DFT results

VNbCSn(11$\bar{2}$0) slab (P$\bar{6}$m2), 6.3 Å thick layer; HSE06; calculated band gap: 0.00 eV
BaZrO$_{3}$(11$\bar{2}$0) slab (R$\bar{3}$c), 11.8 Å thick layer; PBEsol; ionization energy: 5.98 eV
CoPTe(100) slab (Pmn2$_{1}$), 9.0 Å thick layer; r²SCAN; mean distance to the nearest neighbour: 2.266 Å; distance between the film's outermost nuclei: 7.813 Å; shortest distance between two atoms: 2.136 Å
La$_{2}$NiAu$_{2}$(010) slab (C2/m), 8.0 Å thick layer; AM05 (remark: doubtful: it includes the strain energy of another functional's geometry); surface energy: 1.33 J/m2
ScInCr$_{2}$O$_{8}$ (P$\bar{3}$m1); r²SCAN (remark: doubtful); mean electron mass: 1.19 m_e
CdZnGeO$_{4}$ (Imma), Sb$_{\mathrm{Zn}}$, substitution level 1/4; AM05 (remark: doubtful: it includes the strain energy of another functional's geometry); substitution energy: 2.40 eV
Y$_{3}$Ru$_{2}$Zn(110) slab (P4/mmm), 4.8 Å thick layer; HSE06 (remark: doubtful); density of states within about 0.2 eV of the Fermi level: 0.609 states/eV per atom
Ta3Mo4 (I4/mmm), (001) surface, 11.2 Å film; r²SCAN; work function: 3.82 eV